{"formula": "trigonal Pt₂RhRu₃", "sg": "P3m1", "case": "neutral V_Pt defect (next to 9 Pt and 3 Ru), supercell of 54 atoms", "xc": "DFT (PBEsol)", "average DOS within approximately ±0.4 eV of the Fermi level [states/eV per atom]": 1.050}
{"formula": "Bi₂NiF₈", "case": "neutral V_Bi defect in a sheet, supercell of 33 atoms", "xc": "LDA+U", "remark": "doubtful", "conduction band minimum below the vacuum level [eV]": 8.4}
{"formula": "orthorhombic NiRu₂Mo", "sg": "Imm2", "xc": "vdW-DF2", "average DOS within approximately ±0.2 eV of the Fermi level [states/eV per atom]": 1.177, "avg. Fermi velocity v_F [10⁵ m/s]": 3.335}
{"formula": "tetragonal Ir₅Mo₄V(110) surface", "sg": "P4/mmm", "case": "7.7 Å slab", "xc": "r2SCAN+SOC", "average DOS within approximately ±0.2 eV of the Fermi level [states/eV per atom]": 0.952}
{"formula": "orthorhombic NbTaYGe₂", "sg": "F222", "xc": "SOGGA", "remark": "doubtful: it includes the strain energy of another functional's geometry", "YTa₂Ge₂–YNb₂Ge₂ mixing energy (I4/mmm endmembers as reference) [meV/atom]": -0.206}
{"formula": "tetragonal MnLiCsTe₂", "sg": "I4̄m2", "case": "Cu_Mn defect, substituted fraction x = 1/5", "xc": "r2SCAN meta-GGA", "remark": "not the ground state", "unit-cell edge length a [angstrom]": 4.558, "unit-cell edge length c [angstrom]": 15.54, "⟨d⟩ from the doped site to its 4 NNs [angstrom]": 2.709, "atomic volume change ΔΩ/Ω_0 [%]": -2.458}
{"formula": "rhombohedral AlCu₂Co(112̄0) surface", "sg": "R3m", "case": "7.8 Å slab", "xc": "vdW-DF2", "average DOS within approximately ±0.2 eV of the Fermi level [states/eV per atom]": 0.719, "near-E_F spin polarization [%]": -35.02, "highest spin moment of any atom [Bohr magnetons]": 1.286}
{"formula": "Ca2AuGa", "sg": "P4/mmm", "case": "(110) surface, 10.1 Å film", "xc": "HSE06 hybrid DFT", "remark": "doubtful", "work function [eV]": 3.0}
{"formula": "hexagonal Zr₅HfO₆", "sg": "P6̄2m", "xc": "DFT (PBEsol)", "K_0 [GPa]": 216}
{"formula": "orthorhombic AuSrP(010) surface", "sg": "Cmc2₁", "case": "11.5 Å slab", "xc": "r2SCAN meta-GGA", "computed band gap E_g [eV]": 0.2}
{"formula": "orthorhombic ordered V₃W₀.₅Mo₀.₅", "sg": "Amm2", "case": "Fe_Mo defect, substituted fraction x = 1/4", "xc": "HSE03", "average DOS within approximately ±0.4 eV of the Fermi level [states/eV per atom]": 0.941}
{"formula": "Ag3SbO4", "sg": "P4122", "xc": "HISS", "CBM effective mass [m0]": 0.37}